Calculations on Fe2 Hf1 Pd9 (P4/mmm, #123) with r2SCAN yield a saturation magnetisation μ_0M_s of 0.59 T and a spin polarization at the Fermi level of -26 %.